First-principles data

## slab model of the orthorhombic Pca21 ZrO$_{2}$ (101) surface (free-standing, 8 cation layers), polar axis c, with 3 × (O added as a peroxide) on each face per 37 Å² cell
r²SCAN+rVV10 results
remark: not checked against measurements
interlayer spacing between cation layers 1 and 2 (numbered from the positively polarized surface): 1.683 Å
interlayer spacing between cation layers 2 and 3 (numbered from the positively polarized surface): 2.059 Å
interlayer spacing between cation layers 3 and 4 (numbered from the positively polarized surface): 1.904 Å
interlayer spacing between cation layers 4 and 5 (numbered from the positively polarized surface): 1.798 Å
interlayer spacing between cation layers 5 and 6 (numbered from the positively polarized surface): 1.932 Å
interlayer spacing between cation layers 6 and 7 (numbered from the positively polarized surface): 1.818 Å

## freestanding anatase-phase (I41/amd) TiO$_{2}$ nanosheet with (001) faces and 6 cation layers, 2×2 cell, with 1 × (O replaced by 2 Cl) on each face per 57 Å² cell
r²SCAN+rVV10 results
remark: not checked against measurements
cation interlayer distance d_1,2, counted from the surface and averaged over the two sides of the slab: 2.355 Å
cation interlayer distance d_2,3, counted from the surface and averaged over the two sides of the slab: 2.384 Å
cation interlayer distance d_3,4, counted from the surface and averaged over the two sides of the slab: 2.382 Å

## freestanding HfO$_{2}$ membrane with (101) faces and 8 cation layers, derived from the monoclinic P21/c polymorph, bare
r²SCAN+rVV10 results
remark: not checked against measurements
cation interlayer distance d_1,2, counted from the surface and averaged over the two sides of the slab: 1.214 Å
cation interlayer distance d_2,3, counted from the surface and averaged over the two sides of the slab: 1.974 Å
cation interlayer distance d_3,4, counted from the surface and averaged over the two sides of the slab: 1.607 Å
cation interlayer distance d_4,5, counted from the surface and averaged over the two sides of the slab: 1.730 Å

## free-standing (100) film of 5 cation layers cut from body-centred tetragonal (P42/mnm) ZnO, indexed on a 5.5 × 5.5 × 3.3 Å cell, bare
r²SCAN+rVV10 results
remark: not checked against measurements
cation interlayer distance d_1,2, counted from the surface and averaged over the two sides of the slab: 2.622 Å
cation interlayer distance d_2,3, counted from the surface and averaged over the two sides of the slab: 2.716 Å

## freestanding (112)-oriented tetragonal Hf$_{0.5}$Zr$_{0.5}$O$_{2}$ (P42/nmc) thin film with a thickness of 8 cation layers, indexed on a 3.6 × 3.6 × 5.2 Å cell, Hf and Zr in alternate planes, with 3 × (O replaced by 2 F) on each face per 37 Å² cell
r²SCAN+rVV10 results
remark: not checked against measurements; the film left that phase as it relaxed, and what it became depends on the search
cation interlayer distance d_1,2, counted from the surface and averaged over the two sides of the slab: 1.720 Å
cation interlayer distance d_2,3, counted from the surface and averaged over the two sides of the slab: 1.994 Å
cation interlayer distance d_3,4, counted from the surface and averaged over the two sides of the slab: 1.763 Å
cation interlayer distance d_4,5, counted from the surface and averaged over the two sides of the slab: 1.918 Å